DFT results

Sr4MgRh6Sb6 (Im-3m) | DFT-r2SCAN | magnetic moment 0.0 μB/atom
Ce2BeSi3 (P-6m2) | DFT-PBE | magnetic moment 0.0 μB/atom
La3Yb (I4/mmm) | DFT-r2SCAN | magnetic moment 0.0 μB/atom
ordered SrI1.5Br0.5 (P21) | r²SCAN+rVV10 | magnetic moment 0.0 μB/atom
Y2Ru (Pnma) | DFT-r2SCAN | magnetic moment 0.0 μB/atom
Li2Rh3CuBi3 (P63/mcm) | r²SCAN+rVV10 | magnetic moment 0.0 μB/atom
K3Lu(BO3)2 (P-3m1) | DFT-r2SCAN | magnetic moment 0.0 μB/atom
Li2CdGeS4 (I-4) | vdW-DF3-opt2 | magnetic moment 0.0 μB/atom
MgV3N4 (R-3m) | DFT-r2SCAN | magnetic moment 0.1 μB/atom
K2LiInAs2 (Cmce) | DFT-r2SCAN | magnetic moment 0.0 μB/atom
NaBO2 (R-3c) | DFT-r2SCAN | magnetic moment 0.0 μB/atom
LiCaGe2 (Pnma) | DFT-r2SCAN | magnetic moment 0.0 μB/atom